1. GeMgSe2 (Cmc2_1): HSE12s theoretical bandgap 0.5 eV
2. C5As4 (R3c): rev-vdW-DF2 direction-averaged hole mass m_h (harmonic mean) 0.713 m₀
3. CrNa3Cl6 (P-31c): r²SCAN length of lattice vector a 6.798 Å, lattice parameter c 12.04 Å, ρ 2.299 g/cc, average nearest-neighbor distance ⟨d_NN⟩ 2.486 Å
4. orthorhombic dimolybdenum carbide, (100)-plane biaxial strain: +1.5%: PBEsol atomic volume 12 Å^3/atom
5. Cu3Cr (I4/mmm): PET-OMat-S (machine-learned potential) θ_D from the mean sound velocity 356.4 K
6. CuLi3Ir8Ge4 (I4/mmm): r²SCAN+SOC average DOS within approximately ±0.4 eV of the Fermi level 0.314 states/eV per atom
7. HfZrCdC (Amm2): PBEsol atomic volume 17 Å^3/atom
8. Au4NbMg3 (P4/mmm), (001)-plane biaxial strain: +2%: HISS+SOC (remark: doubtful: the k-mesh, or the interpolation on it, may be too coarse) average DOS within approximately ±0.2 eV of the Fermi level 0.327 states/eV per atom
9. LiBSe2 (I-42d), uniaxial [001] strain of -1.5%, laterally clamped: rSCAN photon energy at which the absorption coefficient reaches 10 μm⁻¹ 4.180 eV, optical reflectance for 589 nm light 20.07 %, index of refraction at 589 nm 2.623, imaginary refractive index (589 nm) 0.000, index of refraction at 193 nm 2.669, imaginary refractive index (193 nm) 2.465
10. AuAgZr6 (Pm-3): r²SCAN atomic volume 21 Å^3/atom
11. Al4Cu2Ag (R-3m), 2 GPa: OFR2 average DOS within approximately ±0.2 eV of the Fermi level 0.276 states/eV per atom
12. Au5Pt (C2/m): PBEsol ΔE_f 0.0 eV/atom